First-principles data

ZrSnCl₂ (P3̄m1, trigonal); r²SCAN+rVV10; ρ: 4.85 g/cc; cohesive energy of the solid: 4.44 eV/atom; DOS(E_F): 0.248 per eV per atom
InGa₂AsTe₃ (Cm, monoclinic); r²SCAN+rVV10; ρ: 5.61 g/cc; decomposition energy (negative if stable): 42 meV per atom; cohesive energy of the solid: 3.12 eV/atom
NiP8 (C2/m); r2SCAN; ρ: 3.14 g/cc; decomposition energy (negative if stable): 36 meV per atom; cohesive energy of the solid: 3.64 eV/atom; DOS(E_F): 0.01 per eV per atom
Rb₃Sn₂O₃Br (P3̄m1, trigonal); r²SCAN+rVV10; ρ: 4.44 g/cc; decomposition energy (negative if stable): 7 meV per atom; cohesive energy of the solid: 3.83 eV/atom
Ba₃WO₃N₂ (Cc, monoclinic); r²SCAN+rVV10; ρ: 6.80 g/cc; decomposition energy (negative if stable): -30 meV per atom; cohesive energy of the solid: 5.92 eV/atom
rutile-type zirconia; PBEsol; ρ: 5.37 g/cc; vs experiment: ZrO2 (phase not stated): density 6.1 g/cm³ (ceramic, approximate value)
KCuH2 (C2/c); r2SCAN; ρ: 2.75 g/cc; decomposition energy (negative if stable): -31 meV per atom; cohesive energy of the solid: 2.55 eV/atom
RbLi₂FeF₆ (R3̄, rhombohedral); r²SCAN+U; ρ: 3.31 g/cc